Simulation summary

r2SCAN+rVV10 gives the reaction AsH3(g) → AsH2* + H* (dissociative adsorption; AsH2 goes to the In atom and H to the P atom) at the two atoms of one dimer (bare In and bare P) on clean InP(001)-2×4 with mixed dimers (2.77 nm² cell) a Bader net atomic charge on the reacting In atom, transition state of 0.46 e, a Bader net atomic charge on the reacting P atom, transition state of -0.80 e, a Bader net atomic charge on the reacting As atom, transition state of 0.32 e and a Bader net atomic charge on the reacting H atom, transition state of 0.02 e.
r2SCAN+rVV10 gives the reaction N-InMe2* + NH3 → N-InMe(NH2)* + CH4 (co-reactant's ligand exchange; following N-H* + InMe3 → N-InMe2* + CH4; the grafted In is bonded to one N and two NH2 of the surface) on β-Si3N4(0001) with 6.0 NH2 and 6.0 NH per nm² (1.50 nm² cell) a Bader net atomic charge on the reacting In atom, transition state of 1.60 e, a Bader net atomic charge on the reacting C atom, transition state of -0.41 e, a Bader net atomic charge on the reacting N atom, transition state of -1.22 e and a Bader net atomic charge on the reacting H atom, transition state of 0.44 e.
r2SCAN+rVV10 predicts that the reaction MoO2Cl2 → MoO2Cl* + Cl* (dissociative adsorption) on adsorbate-free InAs(110) (in-plane supercell area 1.57 nm²) has a Bader net atomic charge on the reacting In atom, transition state of 0.97 e, a Bader net atomic charge on the reacting As atom, transition state of -0.79 e, a Bader net atomic charge on the reacting Mo atom, transition state of 2.21 e and a Bader net atomic charge on the reacting Cl atom, transition state of -0.65 e.
r2SCAN+rVV10 predicts that the reaction O-H* + In(NMe2)3 → O-In(NMe2)2* + HNMe2 (first ligand exchange) on OH-covered wurtzite ZnO(0001) with 5.6 bridging OH groups per nm² (in-plane supercell area 1.08 nm²) (remark: the polar slab has an unscreened field) has a Bader net atomic charge on the reacting In atom, transition state of 1.80 e and a Bader net atomic charge on the reacting N atom, transition state of -1.18 e.